Simulation summary

- C14H7N4O12Rb (P-1, triclinic): HSE06 computed Eg (direct) 3.61 eV, computed energy gap including spin-orbit interaction 3.59 eV
- Tl2MnFeCl6 (thallium manganese iron chloride) (C2/m, monoclinic): r2SCAN+U+rVV10 formation energy relative to the convex hull 16 meV/atom, mass density 5.03 g/cm3, E_form (SOC) -1.300 eV atom⁻¹
- La3Ni7B2 (lanthanum nickel boride) (R-3m, rhombohedral): r²SCAN volume-specific absorption cross-section σ_abs/V of a small sphere in H₂O (400–700 nm) 13 μm²/μm³, volume-specific absorption cross-section σ_abs/V of a small sphere in H₂O (700–1350 nm) 4.4 μm²/μm³
- CaCu3V4O12 (R-3): HSE06 computed Eg (direct) 1.86 eV